Simulation summary

When a surface Hf atom (bonded to 6 O, and to N of the adsorbate; 1.9 Å below the adsorbate-free surface's top heavy atom) beside the adsorbed product of the step O-H* + SiH2(NEt2)2 → O-SiH2(NEt2)* + HNEt2 on hydroxylated m-HfO2(-111) termination (per nm²: 2.3 terminal OH, 2.3 μ-OH, 2.3 H2O) (coverage 0.76 per nm²) is calculated with HSE06 ΔSCF on r2SCAN+rVV10 geometries (remark: its lab check passed, but had no case like this; the product may have lower forms; less sure for a transition metal in a compound), the Hf 4f7/2 chemical shift referenced to the substrate's own Hf 4f7/2 line is 0.39 eV.